First-principles data

hybrid DFT (HSE06) predicts that substitutional Sc on the Ga site adjacent to a missing Ga atom (Sc_Ga–V_Ga) in GaN (gallium(III) nitride) (charge 0, spin 3/2, about Cs symmetry, nucleus: Ga with 4 N at 1.93 to 1.95 Å, 1.93 Å from the atom with the most spin, mean of 2 alike) has a ⁶⁹Ga quadrupole coupling constant of 10.8 MHz, an asymmetry parameter of the electric-field-gradient (EFG) tensor of 0.22, a Voronoi spin population of the atom of -0.006 electrons, a s-orbital spin population in the atom's PAW sphere of -0.006 electrons, a l = 1 component of the spin population in the atom's PAW sphere of -0.011 electrons and an integrated d spin density inside the atomic PAW sphere of 0.009 electrons.

hybrid DFT (HSE06) predicts that substitutional Pd on the Al site (Pd_Al) in ordered Ga0.125Al0.875N [Cm, monoclinic] (ordered alloy, Wyckoff position 2a, coordinated by 4 N at an average distance of 1.90 Å) (remark: less sure for a partly filled d or f shell; the host's gap may be too narrow) has an ε(0/+) − E_v of 1.01 eV, a donor ionization energy (0/+) of 4.22 eV, an acceptor ionization energy (-/0) of 2.40 eV, an E_c − ε(-/0) of 2.83 eV, an ε(2-/-) − E_v of 3.45 eV and an E_c − ε(2-/-) of 1.78 eV.

PBEsol ΔSCF on r²SCAN+rVV10 geometries gives a C atom (in C2H3O2; bonded to 2 O and C, and to C of the surface) of reacted acetic acid (split into C2H3O2 (on C) and H (on C)) on bare (100) face of diamond, reconstructed 2×1 with symmetric dimers (at a coverage of 0.99/nm²) (remark: other products may be lower) a C 1s binding energy (referenced to the vacuum level of the adsorbate-free surface, calibrated to one measured line) of 293.18 eV and a C 1s binding energy shift relative to the substrate peak of 2.12 eV.

HSE06 on r²SCAN geometries gives a Zn atom (bonded to 4 O; 3.23 Å from the defect) at an O vacancy holding one H (charge +1; as H on metal; the missing O was bonded to 3 In and 1 Zn; nearest metals In at 2.1 Å, Zn at 2.4 Å, In at 2.6 Å, In at 2.7 Å and In at 3.0 Å) in amorphous InZnO_x (In/Zn = 2/1) (remark: such values missed their lab check; a learned potential made the glass; includes a lasting rearrangement of the glass) a ⁶⁷Zn C_Q of 17.9 MHz.

r²SCAN ΔSCF gives a Ga atom (neighbours O at 1.81, 1.82, 1.85 and 1.87 Å; nearest metal Ga at 3.14 Å; 2.42 Å from the defect) at interstitial H (charge +1; as a hydroxyl; nearest metals Ga at 2.4 Å, Ga at 2.5 Å, In at 3.0 Å, Ga at 3.2 Å and Ga at 3.3 Å) in amorphous In-Ga oxide (In:Ga = 1:2) (remark: not checked against measurements; a learned potential made the glass; includes a lasting rearrangement of the glass; without the cell's charged background, about 0.2 eV higher per unit of positive charge) a gallium 2p core-level binding energy minus its mean value in the film without defects of 0.21 eV.

hybrid DFT (HSE06) gives Nb on Al's site in α-Al2O3 [R-3c] (charge 0, spin 1, about C3 symmetry, nucleus: Al with 6 O at 1.84 to 2.01 Å, 2.78 Å from the atom with the most spin) (remark: the isotropic part lacks core polarization) a smallest-magnitude principal component of A(²⁷Al) of -0.15 MHz, an intermediate-magnitude principal component of A(²⁷Al) of -1.94 MHz and a principal ²⁷Al hyperfine coupling of largest magnitude of -1.94 MHz.

r²SCAN with HSE06 band edges predicts that Pt at an interstitial site (Pt_i) in ordered Mg0.5Zn0.5O [Pmc21, orthorhombic] (atomically ordered alloy, growth limit most favourable to defect formation, platinum chemical potential of 0 eV measured from the element) (remark: a lower state may be missing; an unsure finite-size correction; not checked against measurements) has an E_form at the VBM (q = +4) of -0.27 eV.

harmonic transition-state theory on r²SCAN+rVV10//rev-vdW-DF2 predicts that the dissociation of adsorbed CH3CH2OH into adsorbed CH2CH2OH and H on Ir(111) with 1.9 preadsorbed Cp ligands per nm² (A = 1.61 nm²) (remark: the same calculation in rev-vdW-DF2 missed its lab check on clean surfaces' barriers; the layer has a lower arrangement that the search missed; any barrier to entering the layer is left out) has a common logarithm of the reaction probability per surface collision from the gas phase at 300 °C, layer blocking not included of -3.0.

optB88-vdW//rev-vdW-DF2 gives CF* → C* + F* on Rh(100) (remark: the same calculation in rev-vdW-DF2 missed its lab check) an activation barrier relative to the adsorbed reactant of 0.96 eV.

r²SCAN on r²SCAN+rVV10 geometries gives intact adsorbed SiF4 on fluorinated m-HfO2(-111) at a coverage of 18.3 F atoms nm⁻² (at a coverage of 0.76/nm²) (remark: the surface is metastable, as it has a lower form) a vacuum-level shift upon adsorption (vs. the adsorbate-free surface) of -0.22 eV.

DFT (r2SCAN) predicts that B on Si's site next to Si on N's site in β-Si3N4 [P63/m] (on the N site with 3 Si neighbours at a mean 1.73 Å, net spin 0 μB at charge +2 and 1 μB at charge +1) (remark: such values missed their lab check) has a PL FWHM (0 K, electron capture, initial charge +2) of 0.62 eV.

RPBE//rev-vdW-DF2 gives MoF6_ads → MoF5_ads + F_ads on silicon-terminated Mo5Si3(110) (remark: this method puts whole depositions too far uphill) a reaction energy at infinite separation of the adsorbed species of -0.85 eV.

PBEsol + harmonic transition-state theory on rescaled r²SCAN geometries and vibrations predicts that Br_i diffusion in Cu (copper) [Fm-3m, cubic] (path through substitutional Br formed by Cu kick-out, HBr/H2 atmosphere with 1 bar of each gas, ideal dilute behaviour assumed, compound formation excluded) (remark: not checked against measurements; the small cell strains the interstitial, raising its energy; the small cell strains the saddle, raising its energy; one saddle of the network is mostly a move of host atoms, with an assumed prefactor; one hop wasn't confirmed by a DFT saddle, so a barrier may be higher) has a log10 P (permeability in atoms/m/s, T = 100 °C) of -66.9, a log10 P (permeability in atoms/m/s, T = 400 °C) of -29.2 and a log10 P (permeability in atoms/m/s, T = 800 °C) of -11.7.

rev-vdW-DF2 gives an ordered monolayer of the alkyne C12H5F17 (R-C≡CH → RCC* + ½ H2, R = 1H,1H,2H,2H-perfluorodecyl) on adsorbate-free Ag(111) surface (Γ = 2.32 molecules nm⁻², 1/cell) (remark: this kind of calculation missed its lab check; such changes were mostly too negative) a change in work function after coating (Δφ) of 0.05 eV.

HSE06 ΔSCF on r²SCAN geometries gives a Ga atom (with a share of the trapped electrons; neighbours O at 1.89, 1.90 and 1.90 Å; nearest metal Zn at 2.42 Å; 1.62 Å from the defect) at an O vacancy (charge 0; the missing O was bonded to 1 Ga and 3 Zn; nearest metals Zn at 1.6 Å, Ga at 1.6 Å, Zn at 2.4 Å, Zn at 2.4 Å and Ga at 3.2 Å) in amorphous GaZnO_x (Ga/Zn = 1/5) (remark: not checked against measurements; a learned potential made the glass) a gallium 2p core-level binding energy minus its mean value in the film without defects of -0.37 eV.

RPBE predicts that a near-interface O vacancy in HfO2/SiO2/strained Si0.75Ge0.25(001) (in-plane lattice constant of Si) (2.6 Å into the amorphous SiO2 from interface 1, the upper (001) face of Si0.75Ge0.25 against SiO2, total charge 0, reaction: among the atoms of Si-Si + a free H atom, a step that breaks Si-H and forms Si-Si and Si-H) (remark: one path at one site in one model; the start was held apart, and is no minimum; not checked against measurements) has a ΔE_IS vs. the neutral site and an isolated H atom of -0.38 eV.

DFT (r2SCAN) predicts that an H on metal at an O vacancy holding two H (charge 0) in low-density amorphous InGaZnO4 (5.24 g/cm³) (remark: such values missed their lab check, which had only other elements; a learned potential made the glass; some sites include a lasting rearrangement of the glass) has an average absolute value of C_Q(²H) across 18 sites of 0.066 MHz, a lowest absolute value of C_Q(²H) across 18 sites of 0.032 MHz, a largest ²H NMR quadrupolar coupling magnitude C_Q in a set of 18 sites of 0.085 MHz, a 1σ dispersion in the magnitude of C_Q (e²qQ/h) for ²H over 18 sites of 0.013 MHz, a magnitude of the ²H quadrupole coupling constant C_Q (e²qQ/h), mean of 5 sites bonded to 1 Ga and 1 Zn of 0.073 MHz and a magnitude of the ²H quadrupole coupling constant C_Q (e²qQ/h), mean of 3 sites bonded to 1 In and 1 Zn of 0.066 MHz.

r²SCAN+rVV10 predicts that Mg-doped polar orthorhombic HfO2 (Pca2₁) with Mg on 6.25% of cation sites and charge-compensating vacancies on 3.12% of O sites ((001) thin film, -2% epitaxial strain, one Hf30Mg2O62 SQS supercell, lowest unconstrained path found for ferroelectric switching of 32 f.u.) has a transition-state volume per cation of 32.09 Å³ and a calculated electronic band gap (at the transition state) of 4.75 eV.

G₀W₀@r²SCAN + r²SCAN relaxation energies gives Au at an interstitial site (Au_i) in HfSiO4 (hafnium orthosilicate) [I41/amd, tetragonal] (remark: a lower state may be missing; spin-orbit coupling matters here, and is left out; less sure for a partly filled d or f shell; the carriers may be the host's own; an unsure finite-size correction; the host's gap may be too narrow; not converged with the cell's size; not checked against measurements) an ε(2+/3+) − E_v of 1.22 eV.

B3LYP-D4/C-PCM with no outer waters predicts that [Cd(C3H3O4)(H2O)5]⁺ in aqueous solution (octahedral, singlet, ligand bound by 1 carboxyl O, protonated at carboxyl O; ligand, in any protonation state: malonate) has a Cd–O(carboxyl) distance of 2.278 Å, a min. Cd–water bond length of 2.338 Å and a longest Cd–water bond distance of 2.362 Å.

r²SCAN-D4//ωB97X-D3(BJ) gives the gas-phase reaction Mo(MeCp)(CO)(NO) + Si(CH3)(OSiH3)3 → Mo(Si(OSiH3)3)(MeCp)(CH3)(CO)(NO) (second reactant: a molecular model of a methyl; surface modeled: a low-k organosilicate) (remark: not checked against measurements; part of the path wasn't followed, so the barrier may be higher) an activation enthalpy ΔH‡ at 298 K for the singlet pathway from isolated reactants of -10.8 kJ mol⁻¹.

hybrid DFT (HSE06) predicts that a Si vacancy with added 3 H near the interface of pseudomorphic Si0.75Ge0.25 on Si(001) (depth in Si0.75Ge0.25 = 3.4 Å, relative to interface 1) (remark: one site in one model) has an integrated spin density in charge state 0 of 1 Bohr magnetons and a highest Hirshfeld atomic spin density, on Si, q = 0 of 0.49 Bohr magnetons.

BEEF-vdW on rev-vdW-DF2 geometries predicts that an ordered monolayer of the amine C12H27N (R-NH2 → RNH2*, R = dodecyl) on bare CoSi2(111), ending in a Si-Co-Si trilayer (remark: this kind of calculation missed its lab check; at one density or more, not every molecule is bonded to the surface) has an energetically most favorable coverage on a per-molecule basis (out of 3.28, 4.1 and 5.47) of 4.10 molecules/nm².

rev-vdW-DF2//r²SCAN+rVV10 predicts that the ligand transfer F* + Hacac → acac* + HF, which hands acac to a top Ga atom (originally bonded to 6 F) on hexacoordinate site on the (01-12) face of GaF3 (cell area 2.01 nm²) (remark: not checked against measurements) has an adsorption energy of the reactant in the initial state, negative when bound of -1.90 eV and a reaction energy ΔE = E(separated products) − E(separated reactants) of -1.01 eV.

LAK on r²SCAN geometries gives an O atom (bonded to 2 In and 2 Zn; 2.43 Å from the defect) at an O vacancy holding one H (charge -1; as H on metal; the missing O was bonded to 3 In and 1 Zn; nearest metals In at 2.0 Å, In at 2.0 Å, Zn at 2.3 Å, In at 2.7 Å and Zn at 3.2 Å) in amorphous 4:2:3 indium-gallium-zinc oxide (remark: such values missed their lab check; a learned potential made the glass; it may ionize in a larger cell; metals trap two of the electrons, and in HSE06 such forms are almost never as stable as charge +1) a NQCC C_Q for ¹⁷O of 3.41 MHz.

transition-state theory on HSE06-D3(BJ)//r²SCAN+rVV10 gives the reaction F* + H* → HF(g) (recombinative desorption) at the two atoms of one dimer (Ge-F and Ge-H) on otherwise chlorine-covered, 2×1-reconstructed (001) surface of silicon (simulation cell of area 2.36 nm²) (remark: r2SCAN+rVV10 missed its lab check on barriers) a log₁₀(k/s⁻¹) for barrier crossing at 400 °C of 0.0, a log₁₀(k/s⁻¹) for barrier crossing at 600 °C of 3.1, a log₁₀(k/s⁻¹) for barrier crossing at 800 °C of 5.0 and a log₁₀(k/s⁻¹) for barrier crossing at 1000 °C of 6.3.

r²SCAN+rVV10//rev-vdW-DF2 predicts that Zr* on Al-terminated D023-ZrAl3(110) (A = 1.47 nm²) (remark: not checked against measurements; may be too high, as it was run without spin) has an average formation energy per adsorbed species at 0.7 per square nanometre, referred to solid zirconium of 0.43 eV, an average formation energy per adsorbed species at 9.5 per square nanometre, referred to solid zirconium of 0.06 eV, an average formation energy per adsorbed species at 10.9 per square nanometre, referred to solid zirconium of 0.06 eV, an average formation energy per adsorbed species at 13.6 per square nanometre, referred to solid zirconium of 0.09 eV and an average formation energy per adsorbed species at 16.3 per square nanometre, referred to solid zirconium of 0.20 eV.

hybrid DFT (HSE06) predicts that B at an interstitial site (B_i) in ZnO (zinc(II) oxide) (q = +3) has a shortest B–O distance among the neighbors of B and of its initial site of 1.38 Å, a distance r(B–O) for the 2nd to 3rd nearest of the O atoms adjacent to B or to its site before relaxation of 1.39 Å, a shortest B–Zn distance among the neighbors of B and of its initial site of 2.27 Å, an interatomic distance from B to its 2nd nearest Zn among the neighbours of B and of its original site of 2.49 Å and a 3rd shortest B–Zn distance, counting neighbors of B and of its unrelaxed position of 2.62 Å.

LAK on r²SCAN geometries gives an O atom (neighbours Zn at 2.03 Å (which has 4 O), Zn at 2.03 Å (4 O), In at 2.14 Å (5 O), In at 2.19 Å (4 O); 3.0 Å from the defect) at an O vacancy holding one H (charge 0; as H on metal; the missing O was bonded to 3 In and 1 Zn; nearest metals Zn at 2.3 Å, In at 2.3 Å, In at 2.3 Å, In at 2.6 Å and In at 3.0 Å) in amorphous 1:3:6 indium-gallium-zinc oxide (remark: a learned potential made the glass; it may ionize in a larger cell; this form is never the stable one in HSE06) a s-orbital spin population in the atom's PAW sphere of 0.019 electrons and a p contribution to the atom's net spin in its projector augmented-wave (PAW) sphere of 0.055 electrons.

r²SCAN+rVV10 gives one Ar atom in amorphous Y2Si2O7 network (at one cell's bottleneck, in a ring of 2 Y, 3 Si and 5 O atoms, centred 1.68 Å from the nearest atom of the undisturbed glass, closest contact Ar to O 2.43 Å) (remark: not checked against measurements; a learned potential made the glass) a permeation activation energy E_P (maximum along the most favorable pathway through the glass, measured from the free gas) of 2.97 eV, an E_TS − E_min for diffusion (TS: highest point of the easiest path through the glass, min: lowest-energy site) of 2.54 eV and a ΔE_ZPE for the barrier to permeation of 0.03 eV.

r²SCAN on HSE06 geometries predicts that F on O's site next to Ti on Mg's site in MgO [Fm-3m] (charge +1, spin 1, about C4v symmetry, nucleus: Ti with 5 O at 2.13 to 2.16 Å and 1 F at 2.24 Å, part of the defect and with the most spin) (remark: not checked against measurements) has a ⁴⁷Ti quadrupolar coupling constant of -11.9 MHz.

DD-r²SCAN predicts that substitutional Pd on the Sn site (Pd_Sn) in tetragonal rutile stannic oxide (total magnetic moment 0 μB for q = 0 and 1 μB for q = -1) (remark: the carrier changes its orbital on the way; from an extrapolated curve; such barriers missed their lab check, and real ones can be far lower) has a classical barrier to electron trapping by the defect in charge state 0, from configuration-coordinate curves of 0.02 eV.